PET-OMAD-S (machine-learned potential) predicts that WMoRu6 (space group P-6m2) has a VRH shear modulus G of 141.6 GPa, an E_VRH of 367.8 GPa, an elastic constant C11 of 491.3 GPa, an elastic constant C12 of 222.3 GPa, an elastic constant C13 of 184.7 GPa and an elastic constant C33 of 571.9 GPa.

PET-MAD-S 1.6+D3(BJ) (machine-learned potential) predicts that trigonal GaAlN₂ (space group P3m1) has a VRH shear modulus G of 118.3 GPa, an E_VRH of 295.9 GPa, an elastic constant C11 of 372.3 GPa, an elastic constant C12 of 128.4 GPa, an elastic constant C13 of 98.76 GPa and an elastic constant C33 of 386.4 GPa.

MACE-MPA-0 (machine-learned potential) gives hexagonal TaNbN₂ (space group P6̄m2) a VRH shear modulus G of 174.5 GPa, an E_VRH of 457.5 GPa, an elastic constant C11 of 672.0 GPa, an elastic constant C12 of 279.0 GPa, an elastic constant C13 of 233.7 GPa and an elastic constant C33 of 801.3 GPa.

PET-OMat-S (machine-learned potential) predicts that RuCoNiAl (space group F-43m) has a VRH shear modulus G of 64.73 GPa, an E_VRH of 174.2 GPa, an elastic constant C11 of 215.9 GPa, an elastic constant C12 of 174.3 GPa, an elastic constant C44 of 131.8 GPa and an isotropic Poisson ratio (VRH) of 0.346.

Measurements on CdS (P63mc) find a shear modulus of 15 GPa (hexagonal, 293 K, polycrystal average from single-crystal data), a Young's modulus of 42 GPa, a C11 of 81 GPa (wurtzite, single crystal, isothermal, static bending and torsion), a C12 of 50.4 GPa (single crystal, 298 K) and a C13 of 46.3 GPa (wurtzite). PBE gives hexagonal CdS a VRH shear modulus G of 17.46 GPa, an E_VRH of 47.29 GPa, an elastic constant C11 of 78.99 GPa, an elastic constant C12 of 45.26 GPa and an elastic constant C13 of 37.95 GPa.

PET-MAD-S 1.6 (machine-learned potential) gives hexagonal Ag₂BiSn (space group P6̄m2) a VRH shear modulus G of 3.63 GPa, an E_VRH of 10.67 GPa, an elastic constant C11 of 66.22 GPa, an elastic constant C12 of 60.34 GPa, an elastic constant C13 of 58.62 GPa and an elastic constant C33 of 95.45 GPa.

PET-OMat-S (machine-learned potential) predicts that hexagonal AgCo (space group P6̄m2) has a VRH shear modulus G of 43.21 GPa, an E_VRH of 116.2 GPa, an elastic constant C11 of 205.7 GPa, an elastic constant C12 of 119.2 GPa, an elastic constant C13 of 69.20 GPa and an elastic constant C33 of 203.1 GPa.

PET-MAD-S 1.6 (machine-learned potential) predicts that hexagonal Cs₃ClBr₂ (space group P6̄m2) has a VRH shear modulus G of 5.36 GPa, an E_VRH of 14.07 GPa, an elastic constant C11 of 16.13 GPa, an elastic constant C12 of 9.87 GPa, an elastic constant C13 of 9.19 GPa and an elastic constant C33 of 25.15 GPa.

r²SCAN gives orthorhombic In₂AlN₃ (space group Immm) a VRH shear modulus G of 124.5 GPa, an E_VRH of 310.9 GPa, an isotropic Poisson ratio (VRH) of 0.249, a longitudinal wave velocity of the polycrystalline aggregate of 7.131 km s⁻¹ and a speed of sound (shear waves, polycrystal) of 4.122 km s⁻¹.

GFN1-xTB (tight binding) gives rhombohedral Pb₆ZnTe₇ (space group R3̄m) a VRH shear modulus G of 24.84 GPa, an E_VRH of 67.74 GPa, an elastic constant C11 of 111.6 GPa, an elastic constant C12 of 59.75 GPa, an elastic constant C13 of 74.44 GPa and an elastic constant C33 of 106.6 GPa.

PET-OMAD-S+D3(BJ) (machine-learned potential) gives Mg3Se2Te (space group P63mc) a VRH shear modulus G of 11.49 GPa, an E_VRH of 31.76 GPa, an elastic constant C11 of 61.96 GPa, an elastic constant C12 of 40.82 GPa, an elastic constant C13 of 34.00 GPa and an elastic constant C33 of 62.45 GPa.

EAM (force field) predicts that Fe3CoPt4Ni4 (space group Pmm2) has a VRH shear modulus G of 51.36 GPa, an E_VRH of 141.3 GPa, an isotropic Poisson ratio (VRH) of 0.375, a longitudinal wave velocity of the polycrystalline aggregate of 4.243 km s⁻¹, a speed of sound (shear waves, polycrystal) of 1.896 km s⁻¹ and a Debye temperature (elastic) of 278.0 K.